{"formula": "Mg₃HgO₄", "sg": "Cmmm", "xc": "r²SCAN", "formation energy [eV per atom]": -2.2}
{"formula": "Nb₃Te₄", "sg": "P6₃/m", "xc": "r²SCAN", "formation energy [eV per atom]": -0.6}